First-principles data

According to DFT (PBEsol), Mg2O7Sb2 (space group P-1, #2) has a density of 4.942 g/cm³, a mean distance to the nearest neighbour of 1.959 Å, a lattice constant a of 5.219 Å, a lattice constant b of 5.406 Å, a lattice constant c of 10.19 Å and a mean distance from the Sb site to its 4 nearest neighbours of 1.975 Å. At the r2SCAN meta-GGA level, Nb5Ge (space group P-62m) shows a density of 8.363 g/cm³, a mean distance to the nearest neighbour of 2.870 Å, a lattice constant a of 4.997 Å, a lattice constant c of 4.932 Å and a mean distance from the Nb site to its 12 nearest neighbours of 2.932 Å.